Calculated properties

Within DFT-r2SCAN, a Ga atom (bonded to 5 O; 3.60 Å from the defect) at an O vacancy (charge 0; the missing O was bonded to 2 In and 2 Ga; nearest metals Ga at 1.6 Å, Ga at 1.7 Å, In at 2.6 Å, In at 2.8 Å and Ga at 3.4 Å) in amorphous In-Ga-O with In:Ga = 2:1 (remark: not checked against measurements; a learned potential made the glass; includes a lasting rearrangement of the glass; with the core hole its sign may differ) is found to have an initial-state Ga 1s binding-energy shift (relative to its element's mean in the defect-free film) of -0.15 eV and an initial-state Ga 1s binding-energy shift (relative to the same atom without the defect) of -0.07 eV. Within DFT-r2SCAN, a Ga atom (bonded to 4 O; 3.25 Å from the defect) at an O vacancy (charge +2; the missing O was bonded to 2 Ga and 1 Zn; nearest metals Zn at 2.2 Å, Ga at 2.7 Å, Ga at 3.3 Å, Ga at 3.5 Å and Zn at 3.5 Å) in amorphous Ga-Zn-O with Ga:Zn = 2:1 (remark: not checked against measurements; a learned potential made the glass; without the cell's charged background, about 0.2 eV higher per unit of positive charge; with the core hole its sign may differ) is found to have an initial-state Ga 1s binding-energy shift (relative to its element's mean in the defect-free film) of 0.44 eV and an initial-state Ga 1s binding-energy shift (relative to the same atom without the defect) of 0.54 eV. Within DFT-r2SCAN, a Ga atom (bonded to 4 O; 3.62 Å from the defect) at interstitial H (charge -1; as H on metal; nearest metals Ga at 1.7 Å, Zn at 1.7 Å, Ga at 2.5 Å, In at 3.5 Å and In at 3.6 Å) in In-Ga-Zn oxide (amorphous, 2:3:1 metal atomic ratio) (remark: not checked against measurements; a learned potential made the glass; usually not the lowest form at this charge; includes a lasting rearrangement of the glass; without the cell's charged background, about 0.2 eV higher per unit of positive charge; with the core hole its sign may differ) is found to have an initial-state Ga 1s binding-energy shift (relative to its element's mean in the defect-free film) of -0.26 eV and an initial-state Ga 1s binding-energy shift (relative to the same atom without the defect) of -0.33 eV. Within DFT-r2SCAN, a Ga atom (bonded to 4 O; 3.28 Å from the defect) at an O vacancy with one H 3.4 Å away (charge -1; as H on metal; the missing O was bonded to 3 In and 1 Ga; the metals nearest to the vacant site are Ga at 1.5 Å, Zn at 1.9 Å, Ga at 2.2 Å, Zn at 3.2 Å and Ga at 3.3 Å) in amorphous InGaZnO4 (remark: not checked against measurements; a learned potential made the glass; metals trap two of the electrons, and in HSE06 such forms are almost never as stable as charge +1; without the cell's charged background, about 0.2 eV higher per unit of positive charge; with the core hole its sign may differ) is found to have an initial-state Ga 1s binding-energy shift (relative to its element's mean in the defect-free film) of 0.03 eV and an initial-state Ga 1s binding-energy shift (relative to the same atom without the defect) of 0.00 eV. A Ga atom (bonded to 4 O; 3.39 Å from the defect) at an O vacancy holding one H (charge +1; as H on metal; the missing O was bonded to 1 In and 2 Ga; nearest metals Ga at 2.0 Å, In at 2.1 Å, Ga at 3.0 Å, Ga at 3.1 Å and Ga at 3.6 Å) in amorphous In-Ga-O with In:Ga = 1:5 was studied in DFT-r2SCAN (remark: not checked against measurements; a learned potential made the glass; without the cell's charged background, about 0.2 eV higher per unit of positive charge; with the core hole its sign may differ), where its initial-state Ga 1s binding-energy shift (relative to its element's mean in the defect-free film) equals 0.88 eV and its initial-state Ga 1s binding-energy shift (relative to the same atom without the defect) equals 0.02 eV. Within DFT-r2SCAN, a Ga atom (bonded to 4 O; 3.59 Å from the defect) at an O vacancy (charge 0; the missing O was bonded to 4 Zn; nearest metals Zn at 1.6 Å, Zn at 1.8 Å, Zn at 1.8 Å, Zn at 2.9 Å and Zn at 3.1 Å) in In-Ga-Zn oxide (amorphous, 1:3:6 metal atomic ratio) (remark: not checked against measurements; a learned potential made the glass; with the core hole its sign may differ) is found to have an initial-state Ga 1s binding-energy shift (relative to its element's mean in the defect-free film) of 0.29 eV and an initial-state Ga 1s binding-energy shift (relative to the same atom without the defect) of -0.04 eV. A Ga atom (bonded to 4 O; 2.89 Å from the defect) at an O vacancy holding one H (charge +1; as H on metal; the missing O was bonded to 3 Ga; nearest metals Ga at 1.9 Å, Ga at 2.0 Å, Ga at 2.1 Å, Ga at 3.0 Å and Ga at 3.5 Å) in amorphous Ga-Zn-O with Ga:Zn = 5:1 was studied in DFT-r2SCAN (remark: not checked against measurements; a learned potential made the glass; without the cell's charged background, about 0.2 eV higher per unit of positive charge; with the core hole its sign may differ), where its initial-state Ga 1s binding-energy shift (relative to its element's mean in the defect-free film) equals -0.03 eV and its initial-state Ga 1s binding-energy shift (relative to the same atom without the defect) equals -0.05 eV. A Ga atom (bonded to 5 O; 3.55 Å from the defect) at interstitial H (charge -1; as H on metal; nearest metals Zn at 1.7 Å, Zn at 1.8 Å, Ga at 3.1 Å, Zn at 3.1 Å and Ga at 3.2 Å) in amorphous In-Ga-Zn oxide (In:Ga:Zn = 3:2:1) was studied in DFT-r2SCAN (remark: not checked against measurements; a learned potential made the glass; usually not the lowest form at this charge; without the cell's charged background, about 0.2 eV higher per unit of positive charge; with the core hole its sign may differ), where its initial-state Ga 1s binding-energy shift (relative to its element's mean in the defect-free film) equals 0.44 eV and its initial-state Ga 1s binding-energy shift (relative to the same atom without the defect) equals -0.02 eV. Within DFT-r2SCAN, a Ga atom (bonded to 4 O; 3.23 Å from the defect) at an O vacancy with one H 3.0 Å away (charge -1; as H on metal; the missing O was bonded to 3 Ga; the metals nearest to the vacant site are Ga at 1.5 Å, Ga at 1.8 Å, Ga at 2.3 Å, Ga at 3.2 Å and Ga at 3.5 Å) in a-Ga₂O₃ (remark: not checked against measurements; a learned potential made the glass; metals trap two of the electrons; without the cell's charged background, about 0.2 eV higher per unit of positive charge; with the core hole its sign may differ) is found to have an initial-state Ga 1s binding-energy shift (relative to its element's mean in the defect-free film) of 0.05 eV and an initial-state Ga 1s binding-energy shift (relative to the same atom without the defect) of 0.28 eV. Within DFT-r2SCAN, a Ga atom (bonded to 4 O; 3.31 Å from the defect) at an O vacancy (charge 0; the missing O was bonded to 2 Ga and 1 Zn; nearest metals Ga at 1.4 Å, Zn at 1.9 Å, Ga at 2.0 Å, Ga at 3.3 Å and Ga at 3.4 Å) in amorphous Ga-Zn-O with Ga:Zn = 1:1 (remark: not checked against measurements; a learned potential made the glass; with the core hole its sign may differ) is found to have an initial-state Ga 1s binding-energy shift (relative to its element's mean in the defect-free film) of -0.23 eV and an initial-state Ga 1s binding-energy shift (relative to the same atom without the defect) of -0.23 eV. Within DFT-r2SCAN, a Ga atom (bonded to 4 O; 3.24 Å from the defect) at interstitial H (charge -1; as a hydroxyl; nearest metals Zn at 2.4 Å, Zn at 2.4 Å, Zn at 2.5 Å, Zn at 2.8 Å and In at 2.9 Å) in In-Ga-Zn oxide (amorphous, 1:1:2 metal atomic ratio) (remark: not checked against measurements; a learned potential made the glass; it may ionize in a larger cell; metals trap two of the electrons, and in HSE06 such forms are almost never as stable as charge +1; includes a lasting rearrangement of the glass; without the cell's charged background, about 0.2 eV higher per unit of positive charge; with the core hole its sign may differ) is found to have an initial-state Ga 1s binding-energy shift (relative to its element's mean in the defect-free film) of -0.28 eV and an initial-state Ga 1s binding-energy shift (relative to the same atom without the defect) of -0.28 eV. A Ga atom (bonded to 5 O; 3.81 Å from the defect) at an O vacancy holding two H (charge +2; as one H on metal and a hydroxyl; the missing O was bonded to 2 In and 1 Ga; nearest metals Ga at 1.9 Å, In at 2.7 Å, Ga at 3.0 Å, Ga at 3.2 Å and In at 3.4 Å) in amorphous In-Ga oxide (In:Ga = 1:2) was studied in DFT-r2SCAN (remark: not checked against measurements; a learned potential made the glass; without the cell's charged background, about 0.2 eV higher per unit of positive charge; with the core hole its sign may differ), where its initial-state Ga 1s binding-energy shift (relative to its element's mean in the defect-free film) equals 0.08 eV and its initial-state Ga 1s binding-energy shift (relative to the same atom without the defect) equals -0.05 eV. A Ga atom (bonded to 4 O; 3.80 Å from the defect) at interstitial H (charge -1; as H on metal; nearest metals Ga at 1.7 Å, In at 2.1 Å, Zn at 3.5 Å, Ga at 3.6 Å and Ga at 3.8 Å) in In-Ga-Zn oxide (amorphous, 1:2:1 metal atomic ratio) was studied in DFT-r2SCAN (remark: not checked against measurements; a learned potential made the glass; usually not the lowest form at this charge; includes a lasting rearrangement of the glass; without the cell's charged background, about 0.2 eV higher per unit of positive charge; with the core hole its sign may differ), where its initial-state Ga 1s binding-energy shift (relative to its element's mean in the defect-free film) equals -0.17 eV and its initial-state Ga 1s binding-energy shift (relative to the same atom without the defect) equals -0.02 eV. Within DFT-r2SCAN, a Ga atom (with a share of the trapped electrons; neighbours O at 1.88, 1.88, 2.08 and 2.14 Å; nearest metal In at 2.71 Å; 1.79 Å from the defect) at an O vacancy with one H 2.3 Å away (charge -1; as H on metal; the missing O was bonded to 3 In and 1 Ga; the metals nearest to the vacant site are Ga at 1.8 Å, In at 2.1 Å, In at 2.3 Å, In at 2.7 Å and Zn at 3.0 Å) in amorphous In-Ga-Zn oxide (In:Ga:Zn = 3:1:2) (remark: not checked against measurements; a learned potential made the glass; the structure isn't a minimum in HSE06; it may ionize in a larger cell; metals trap two of the electrons, and in HSE06 such forms are almost never as stable as charge +1; without the cell's charged background, about 0.2 eV higher per unit of positive charge; with the core hole its sign may differ) is found to have an initial-state Ga 1s binding-energy shift (relative to its element's mean in the defect-free film) of -0.02 eV and an initial-state Ga 1s binding-energy shift (relative to the same atom without the defect) of 0.01 eV. A Ga atom (bonded to 5 O; 3.45 Å from the defect) at an O vacancy with one H 3.7 Å away (charge +1; as H on metal; the missing O was bonded to 3 In and 2 Zn; the metals nearest to the vacant site are Zn at 2.2 Å, In at 2.2 Å, In at 2.3 Å, In at 2.5 Å and Zn at 2.5 Å) in In-Ga-Zn oxide (amorphous, 2:1:3 metal atomic ratio) was studied in DFT-r2SCAN (remark: not checked against measurements; a learned potential made the glass; without the cell's charged background, about 0.2 eV higher per unit of positive charge; with the core hole its sign may differ), where its initial-state Ga 1s binding-energy shift (relative to its element's mean in the defect-free film) equals -0.25 eV and its initial-state Ga 1s binding-energy shift (relative to the same atom without the defect) equals -0.05 eV. A Ga atom (bonded to 4 O; 3.90 Å from the defect) at interstitial H (charge +1; as a hydroxyl; nearest metals Ga at 2.5 Å, Ga at 2.5 Å, Ga at 3.3 Å, Zn at 3.4 Å and Ga at 3.5 Å) in In-Ga-Zn oxide (amorphous, 1:3:2 metal atomic ratio) was studied in DFT-r2SCAN (remark: not checked against measurements; a learned potential made the glass; without the cell's charged background, about 0.2 eV higher per unit of positive charge; with the core hole its sign may differ), where its initial-state Ga 1s binding-energy shift (relative to its element's mean in the defect-free film) equals 0.42 eV and its initial-state Ga 1s binding-energy shift (relative to the same atom without the defect) equals -0.16 eV. Within DFT-r2SCAN, a Ga atom (bonded to 4 O; 3.72 Å from the defect) at an O vacancy holding one H (charge +1; as H on metal; the missing O was bonded to 1 In, 1 Ga and 1 Zn; nearest metals Ga at 1.9 Å, In at 2.2 Å, Zn at 2.2 Å, Ga at 3.4 Å and Ga at 3.6 Å) in In-Ga-Zn oxide (amorphous, 1:4:1 metal atomic ratio) (remark: not checked against measurements; a learned potential made the glass; without the cell's charged background, about 0.2 eV higher per unit of positive charge; with the core hole its sign may differ) is found to have an initial-state Ga 1s binding-energy shift (relative to its element's mean in the defect-free film) of 0.14 eV and an initial-state Ga 1s binding-energy shift (relative to the same atom without the defect) of 0.17 eV. Within DFT-r2SCAN, a Ga atom (bonded to 4 O; 2.92 Å from the defect) at interstitial H (charge -1; as a hydroxyl; nearest metals Zn at 2.3 Å, Zn at 2.3 Å, Zn at 2.4 Å, Zn at 2.6 Å and Zn at 2.9 Å) in amorphous Ga-Zn-O with Ga:Zn = 1:5 (remark: not checked against measurements; a learned potential made the glass; it may ionize in a larger cell; metals trap two of the electrons, and in HSE06 such forms are almost never as stable as charge +1; includes a lasting rearrangement of the glass; without the cell's charged background, about 0.2 eV higher per unit of positive charge; with the core hole its sign may differ) is found to have an initial-state Ga 1s binding-energy shift (relative to its element's mean in the defect-free film) of -0.05 eV and an initial-state Ga 1s binding-energy shift (relative to the same atom without the defect) of 0.18 eV. A Ga atom (bonded to 5 O; to 4 O without the defect; 2.71 Å from the defect) at interstitial H (charge +1; as a hydroxyl; nearest metals Zn at 2.3 Å, Ga at 2.6 Å, Ga at 2.7 Å, In at 2.9 Å and Zn at 2.9 Å) in In-Ga-Zn oxide (amorphous, 1:1:4 metal atomic ratio) was studied in DFT-r2SCAN (remark: not checked against measurements; a learned potential made the glass; without the cell's charged background, about 0.2 eV higher per unit of positive charge; with the core hole its sign may differ), where its initial-state Ga 1s binding-energy shift (relative to its element's mean in the defect-free film) equals 0.01 eV and its initial-state Ga 1s binding-energy shift (relative to the same atom without the defect) equals 0.29 eV.